Calculated properties

Q: What does PBEsol give for a neutral Zn vacancy (next to 4 Te) in Zn4SeTe3 (space group P-4m2) (32-atom cell, from the pure elements)?
A: The formation energy E_f is 2.18 eV.

Q: What does PBEsol give for Fe3Co10Ni (space group P3m1)?
A: The lattice parameter a is 2.454 Å and the unit-cell parameter c is 28.20 Å.

Q: What does PW91 give for the (11-20) C2 Si1 surface (space group P3m1) (8.8 Å film)?
A: The EA is 4.90 eV.

Task: estimate the HSE06@PBE result for a neutral oxygen vacancy defect (site 2 of 8) in ordered Mg0.5Zn0.5O (space group P3m1) (48-atom cell).
Answer: theoretical largest gap near EF 2.983 eV and theoretical energy gap between occupied and unoccupied states 2.983 eV
When Mg0.5Zn0.5O (alloy) is measured, the band gap is 4.5 eV (film).

Task: estimate the MACE-MPA-0 (machine-learned potential) result for Cd2 Cu1 Ge2 O8 Zn1 (space group Pm).
Answer: Debye temperature from elastic wave velocities 350.8 K

Task: estimate the HSE06@PBE result for a nanosheet of ordered Sb2Se1.5Te1.5 (space group Pm) (1 layer).
Answer: theoretical bandgap energy 1.19 eV
Experiment gives bulk Sb2Se1.5Te1.5 (alloy) an optical gap of 0.09 eV (optical properties).

Q: What does rigid-ion Morse (force field) give for the (11-20) LiNbO3-type zinc metagermanate surface (7.5 Å film)?
A: The surface formation energy is 1.85 J m⁻².

Task: estimate the PBE result for ordered In0.5Ga0.5Te (space group P4/mmm).
Answer: density of electronic states g(E) within roughly 0.4 eV on either side of the Fermi level 0.443 states/eV per atom